First-principles data

Calculations on ZnSe in Fm-3m with r2SCAN yield a colour CIELAB (L*) of 65, a colour CIELAB (a*) of -3, a colour CIELAB (b*) of -5 and a colour CIELAB (C*) of 6.
Calculations on Sc4TiN4 in I4/m with r2SCAN yield a colour CIELAB (L*) of 56, a colour CIELAB (a*) of -1, a colour CIELAB (b*) of 2 and a colour CIELAB (C*) of 2.
With r²SCAN+rVV10, we obtain for Ba$_3$Pd$_2$Bi$_3$ in Cmcm, orthorhombic a colour CIELAB (L*) of 67, a colour CIELAB (a*) of -3, a colour CIELAB (b*) of -6 and a colour CIELAB (C*) of 7.
With r2SCAN, we obtain for LaPd$_9$Sn$_2$ in P4/mmm, tetragonal a colour CIELAB (L*) of 82, a colour CIELAB (a*) of -2, a colour CIELAB (b*) of 4 and a colour CIELAB (C*) of 5.
With r2SCAN, we obtain for SrIr$_3$Sn$_2$ in P6/mmm, hexagonal a colour CIELAB (L*) of 82, a colour CIELAB (a*) of -1, a colour CIELAB (b*) of 14 and a colour CIELAB (C*) of 14.
With r2SCAN, we obtain for Hf$_3$Ni$_2$Zn$_3$ in P$\bar{6}$2m, hexagonal a colour CIELAB (L*) of 78, a colour CIELAB (a*) of 2, a colour CIELAB (b*) of 2 and a colour CIELAB (C*) of 3.
Calculations on Mn$_3$Ir in P6$_3$/mmc, hexagonal with r2SCAN yield a colour CIELAB (L*) of 79, a colour CIELAB (a*) of 0.00, a colour CIELAB (b*) of 0.00 and a colour CIELAB (C*) of 0.00.
Calculations on PrPdZn in P$\bar{6}$2m, hexagonal with r2SCAN yield a colour CIELAB (L*) of 79, a colour CIELAB (a*) of -2, a colour CIELAB (b*) of 8 and a colour CIELAB (C*) of 8.
Calculations on CrFe$_6$Ge in P4/mmm, tetragonal with r2SCAN yield a colour CIELAB (L*) of 84, a colour CIELAB (a*) of -2, a colour CIELAB (b*) of 6 and a colour CIELAB (C*) of 7.
With r2SCAN, we obtain for Sr$_2$Rh$_3$ZnSn$_4$ in P$\bar{4}$m2, tetragonal a colour CIELAB (L*) of 78, a colour CIELAB (a*) of -2, a colour CIELAB (b*) of 5 and a colour CIELAB (C*) of 6.
With r2SCAN, we obtain for YZr$_4$Zn$_5$ in P4/mmm, tetragonal a colour CIELAB (L*) of 79, a colour CIELAB (a*) of -2, a colour CIELAB (b*) of 3 and a colour CIELAB (C*) of 4.
With r2SCAN, we obtain for SrIr$_2$PdGa$_4$ in R$\bar{3}$m, rhombohedral a colour CIELAB (L*) of 80, a colour CIELAB (a*) of 1, a colour CIELAB (b*) of 10 and a colour CIELAB (C*) of 11.